DFT results

When O at a vacancy trap on the Ti sublattice of Ti2CN (I41/amd, tetragonal) (O next to 5 Ti, host C displaced off the lattice sites) is calculated with PBEsol on rescaled r2SCAN geometries (remark: not checked against measurements; the lowest interstitial has a host atom off its site, which may take a high barrier to reach; in the undisturbed crystal it would dissolve less, bind to vacancies much more strongly and perhaps move faster), the binding energy E_b between the vacancy and the O interstitial (zero-point vibrations omitted, positive if binding is favourable) is 4.28 eV and the trapping energy of interstitial oxygen at the vacancy (positive if trapping is favourable, including r2SCAN zero-point energy) is 4.28 eV.
When O at a vacancy trap on the Nb sublattice of NbSi2 (P6222, hexagonal) (O next to 3 Si) is calculated with r2SCAN (remark: not checked against measurements), the binding energy E_b between the vacancy and the O interstitial (zero-point vibrations omitted, positive if binding is favourable) is 1.59 eV and the ZPE-corrected binding energy of interstitial oxygen to the vacancy (positive for attraction) is 1.59 eV.